{"compound": "model native oxide of Mo: a-MoO₃, 4.1 OH nm⁻²", "system": "reaction O-H* + HfCl4 → O-HfCl3* + HCl at a full inhibitor layer of aniline (bound by aniline + OH* → C6H6N* + H2O; 2.7 per nm²), at a gas pressure of 10 Pa, in a 1.46 nm² simulation cell", "method": "transition-state theory on optB88-vdW//r2SCAN+rVV10", "remark": "not checked against measurements; a structure isn't fully relaxed; from a constrained structure, not a true saddle; one patch of a glass that a learned potential made; with estimated vibrations", "log10 of the site-normalized net reaction rate in s⁻¹ at 150 °C, with competing channels neglected": 4.2, "log10 of the site-normalized net reaction rate in s⁻¹ at 250 °C, with competing channels neglected": 4.1, "log10 of the site-normalized net reaction rate in s⁻¹ at 350 °C, with competing channels neglected": 4.1}
{"compound": "a-Si₃N₄ with 4.3 NH₂/nm² and 4.3 NH/nm²", "system": "reaction N-H* + RuCp2 → N-Ru(C5H5)* + CpH (RuCp2 = bis(cyclopentadienyl)ruthenium) at a full inhibitor layer of acetylacetone (enol) (bound by Hacac + NH2* → C5H7O2* + NH3; 3.4 per nm²), at a gas pressure of 10 Pa, in a 1.16 nm² simulation cell", "method": "transition-state theory on r2SCAN+rVV10", "remark": "not checked against measurements; from a constrained structure, not a true saddle; its edge-sharing tetrahedra may be unusually reactive; one patch of a glass that a learned potential made; the final products' energy is unknown; the slab has a lower form; with estimated vibrations", "log10 of the site-normalized net reaction rate in s⁻¹ at 150 °C, with competing channels neglected": -67.0, "log10 of the site-normalized net reaction rate in s⁻¹ at 250 °C, with competing channels neglected": -54.3, "log10 of the site-normalized net reaction rate in s⁻¹ at 350 °C, with competing channels neglected": -45.7}
{"compound": "zinc-blende AlAs", "space_group": "F-43m", "system": "Cd on Al's site, in the growth that favours it most, with chemical potentials relative to the elements of -0.23 eV for Cd and -1.15 eV for Al", "method": "r2SCAN with HSE06 band edges", "remark": "not checked against measurements", "E_f(q = 0, E_F = E_VBM) [eV]": 0.95, "E_f(q = -1, E_F = E_VBM) [eV]": 1.46, "defect formation energy at mid-gap [eV]": 0.42}
{"compound": "O vacancy in the vicinity of the a-InGa₃Zn₂O₈/a-HfO₂ interface", "system": "mixed Ga/Zn coordination (3 Ga, 1 Zn), 6.3 Å inside a-InGa₃Zn₂O₈ from interface 2", "method": "TASK", "remark": "one site in one model; a nearby site is lower; a lower state of another sort isn't counted; a lower structure may be missing; the same calculation in HSE06 missed its lab check", "disproportionation energy U_eff for 2 D^q → D^(q+1) + D^(q−1), q = +1 [eV]": -1.22}
{"compound": "O₂ adsorbed on hydroxylated monoclinic ZrO₂(-111) with 4.5 × 10¹⁴ bridging OH per cm²", "system": "adsorbed as the whole molecule, 0.75 per square nanometre", "method": "ωB97M-V//r2SCAN+rVV10", "remark": "not checked against measurements", "binding energy to the surface (negative if bound) [eV]": -0.22}
{"compound": "gas-phase reaction MoCl6 + NH3 → MoCl5(NH2) + HCl", "method": "CCSD(T)//PBE0-D3(BJ)", "remark": "not checked against measurements", "reaction enthalpy ΔH_r at T = 298 K [kJ mol⁻¹]": -25.1}
{"compound": "AsGa", "space_group": "F-43m, cubic", "system": "(111) intrinsic stacking fault, with a periodicity of 46 Å", "method": "TASK on r2SCAN geometries", "remark": "not checked against measurements; a shift away from the gap comes only from the repetition", "calculated band-gap shrinkage [eV]": 0.010, "valence band edge shift with respect to the perfect crystal [eV]": 0.020, "CBM shift relative to the perfect crystal [eV]": 0.010}
{"compound": "SiH₃Cl* → SiH₃* + Cl* on the Si-terminated tetragonal WSi₂(112) surface", "method": "r2SCAN+rVV10//rev-vdW-DF2", "remark": "the same calculation in rev-vdW-DF2 missed its lab check", "energy barrier for the surface reaction from the adsorbed initial state [eV]": 0.32, "transition-state energy relative to the gas-phase reactant [eV]": -0.03}
{"compound": "bare W(110) surface", "system": "reaction HfCp(NMe2)3 → C11H22HfN3* + H* (by C-H scission; HfCp(NMe2)3 = (cyclopentadienyl)tris(dimethylamido)hafnium) at a full inhibitor layer of trimethoxy(phenyl)silane (bound by SiPh(OMe)3 → SiC9H13O3* + ½ H2; 1.3 per nm²), at a gas pressure of 10 Pa, in a 1.48 nm² simulation cell", "method": "transition-state theory on rev-vdW-DF2//r2SCAN+rVV10", "remark": "not checked against measurements; other bonds change too; with estimated vibrations", "base-10 logarithm of the reverse rate coefficient in s⁻¹ at 250 °C": 0.5}
{"compound": "α-GaN", "system": "interstitial Fe (Feᵢ), charge +2, spin 2, about Cs symmetry, nucleus: Ga with 4 N at 1.89 to 2.06 Å and 1 Fe at 2.52 Å, 2.52 Å from the atom with the most spin, mean of 2 alike", "method": "DFT-HSE06", "remark": "the sign means little, as η is near 1", "⁶⁹Ga quadrupolar coupling constant C_Q [MHz]": 34.3, "η_EFG": 0.97}
{"compound": "Al in the core of the Σ13 (510)[001] STGB in FCC Cu", "system": "substitutional (Cu replaced), solute loading 1.02 atoms per nm²", "method": "r2SCAN + Landauer transport", "remark": "this method missed its lab check on pure metals' clean boundaries; may not be converged", "Δγ_GB (specific resistance change from the clean GB) [fΩ m²]": 0.002, "RA [fΩ m²]": 0.114, "average electron reflection coefficient [%]": 11.4, "ballistic Landauer conductance per unit area [×10¹⁵ S/m²]": 1.001}
{"compound": "Si occupying a single Zr vacancy 4.6 Å below the ZrSi₂(021) surface with Si termination", "system": "axes c < a < b", "method": "RPBE on rescaled rev-vdW-DF2 geometries", "remark": "the same calculation in rev-vdW-DF2 missed its lab check on pure metals; metastable, as a structure with a displaced host atom lies lower", "E_sub (Si replacing Zr, solid Si and Zr as references) [eV]": 4.51}
{"compound": "the gas-phase reaction Rh(MeCp)(cod) + NH3 → Rh(NH2)(cod) + MeCpH", "system": "cod: 1,5-cyclooctadiene", "method": "CCSD(T)//PBE0-D3(BJ)", "remark": "not checked against measurements; the saddle lies below the separated products; the barrier from the reactants' complex may be much higher", "single-step enthalpy barrier at 298 K from separated reactants [kJ mol⁻¹]": 155.1}
{"compound": "reaction Ni(EtCp)2* → Ni(cyclo[C(CHCH3)CHCHCHCH])(EtCp)* + H* on Ni-terminated δ-Ni2Si(100) (axes b < a < c) precovered with 22.9 Ni per nm²", "system": "surface cell area 1.57 nm²", "method": "harmonic transition-state theory on optB88-vdW//rev-vdW-DF2", "remark": "the same calculation in rev-vdW-DF2 missed its lab check on clean surfaces' barriers; may be too fast, as any rise to the separated fragments isn't counted", "log₁₀ of the forward rate constant k_f (s⁻¹) at 200 °C": 10.8, "log₁₀ of the forward rate constant k_f (s⁻¹) at 300 °C": 11.2, "log₁₀ of the forward rate constant k_f (s⁻¹) at 400 °C": 11.4, "log10 of the reactive sticking coefficient at 300 °C": 0.0}
{"compound": "SiF₄ on an otherwise clean Mo(110) surface", "system": "adsorbed as the whole molecule, 0.89 per square nanometre", "method": "r2SCAN+rVV10", "remark": "at best metastable, as a reacted form is lower in r2SCAN+rVV10", "substrate deformation energy E_def,sub [eV]": 0.12, "E(adsorbate in adsorbed geometry) − E(relaxed free adsorbate) [eV]": 3.71, "interaction energy of the strained adsorbate and surface in the distortion/interaction analysis [eV]": -4.42, "nonlocal dispersion component of E_ads [eV]": -0.36, "adsorption ΔZPE [eV]": -0.02, "maximum harmonic frequency of the adsorbate [cm⁻¹]": 908}
{"compound": "hydroxylated bixbyite Y₂O₃(111) with 3.1 bridging OH/nm²", "system": "reaction OH* + EtSH → SEt* + H2O (surface group's replacement), 1.94 nm² surface cell", "method": "r2SCAN+rVV10", "remark": "the product isn't quite the equation's", "ZPE correction to the reaction energy, separated reactants → separated products [eV]": 0.01}